The silicon–zirconium complex (Si(La)–Zr(La)) in hexagonal lanthanum oxide (charge +1, spin 1/2, about Cs symmetry, nucleus: La with 7 O at 2.37 to 2.72 Å, 5.76 Å from the atom with the most spin, mean of 2 alike) was studied in HSE06 hybrid DFT (remark: hardly checked against measurements for such a metal; this charge is never the stable one; the isotropic part lacks core polarization), where its principal ¹³⁹La hyperfine coupling of smallest magnitude equals 7.12 MHz, its intermediate-magnitude principal value of the ¹³⁹La hyperfine tensor equals 7.26 MHz and its eigenvalue of the ¹³⁹La hyperfine interaction tensor with the largest absolute value equals 8.04 MHz.